Calculations on the initial uptake of MoCl5 after the inhibitor benzaldehyde (100 Pa; a full layer wherever it stays) on bare Mo(110) versus amorphous SiO2 with 4.1 OH per nm² (precursor at 10 Pa) with transition-state theory on r²SCAN+rVV10 (no better than guessing on published processes) (remark: this method missed its lab check on sticking probabilities; first steps on ideal surfaces, not a film's selectivity; one patch of a glass that a learned potential made; the slab has a lower form; this approach missed its lab check on selectivity; uptake on Mo(110) may be too high; uptake on SiO2 may be too low) yield a log10 of the uptake rate on Mo(110) over that on SiO2 (250 °C) of 1.0, a log10 of the uptake rate on Mo(110) over that on SiO2 (400 °C) of 1.8 and a log10 of the uptake rate on Mo(110) over that on SiO2 (550 °C) of 2.2.